Calculated properties

- interstitial O near the interface of amorphous HfO2 on amorphous InGaZnO4, 0.0 Å into the amorphous HfO2 from interface 1, bonded to 2 O at charge +2, bonded to 1 Ga + 1 Hf + 1 Zn at charge -2: HISS (remark: one site in one model; shallow levels aren't counted; includes a wider rearrangement of the stack; the defect moves or rebonds away from this site; its depth differs with its charge) stable charge state at the a-InGaZnO₄ VBM 2 e, stable charge state at the CBM of amorphous InGaZnO₄ -2 e